Calculated properties

Formula	Space group	System	Functional	Result
Ba2TiSnO6	P4/mmm, #123	-	GGA-PBEsol	lattice constant a 4.067 Å; lattice constant c 8.098 Å; density 6.659 g/cm³; mean distance to the nearest neighbour 2.166 Å
BaSrZn2O2S2	Amm2	-	GGA-PBEsol	lattice constant a 5.952 Å; lattice constant b 3.852 Å; lattice constant c 12.56 Å; density 5.211 g/cm³; mean distance to the nearest neighbour 2.246 Å; shortest distance from O to its first shell of neighbours 1.967 Å
Li4Cl3Br	C2/m, #12	-1.2% biaxial strain in the (010) plane	GGA-PBEsol	lattice constant a 11.93 Å; lattice constant b 3.671 Å; lattice constant c 6.245 Å; density 2.639 g/cm³; mean distance to the nearest neighbour 2.506 Å; shortest distance from Li to its first shell of neighbours 2.471 Å
KMnF3	Imma	-	PBE+U	lattice constant a 6.004 Å; lattice constant b 8.474 Å; lattice constant c 6.032 Å